- Mo(CH3C(CH2)(CH3)N)((CH3)3CN) adsorbed on Si-terminated hexagonal MoSi2(10-11): rev-vdW-DF2 shortest bond from adsorbate Mo to surface Mo 2.44 Å, shortest bond from adsorbate Mo to surface Si 2.59 Å, shortest bond from adsorbate C to surface Si 1.91 Å, shortest bond from adsorbate N to surface Si 1.79 Å, shortest bond from adsorbate N to surface Mo 2.30 Å, longest C-C bond length within the adsorbate 1.56 Å
- organosilicate glass (SiCOH) in porous form (methyl:Si = 2:3, cell formula Si27C18O45H54), one H2 molecule, at one cell's bottleneck, centred 2.85 Å from the nearest atom of the undisturbed glass, closest contact H to H 2.73 Å, at the transition state: r2SCAN+rVV10 (remark: the glass is a bond-switching model; the gas only turns or shifts at the saddle; a lower path may be missing; the top is approximate, as no saddle converged) harmonic wavenumber of the guest with the glass held still (highest mode) 4390 cm-1